DFT results

r2SCAN molecular dynamics run on Si(100)-(2×1), with one Br on each dimer atom, one impact of a neutral 25 eV Br atom, incident along the normal, aimed at a point 0.1 Å from the highest Si atom, on a line that passes 0.77 Å from Br 2.1 Å above the top and 0.10 Å from Si at the top, slab at 0 K (remark: one trajectory, not a mean) finished: greatest depth of the Br (below the host's highest atom, negative above it) = -1.05 Å, closest approach of the projectile to any Br atom = 1.67 Å, closest approach of the projectile to any Si atom = 1.99 Å, greatest recoil energy of any of the slab's Si atoms = 1.49 eV, greatest recoil energy of any of the slab's Br atoms = 15.98 eV